Computed values

CuAu-I AlAs2Ga, Li_i center, ordered phase of the alloy | HSE (remark: a lower state may be missing; this method missed its lab check) | maximum stable charge state 1 e | lowest stable charge state q 0.00 e
beta-gallium oxide, Pt_Ga center, 4i lattice site, nearest-neighbour shell of 6 O atoms, mean separation 2.00 Å | DD-RSH-CAM (remark: a lower state may be missing; the carriers may be the host's own; a charge may not be stable; a further charge may be stable) | maximum stable charge state 3 e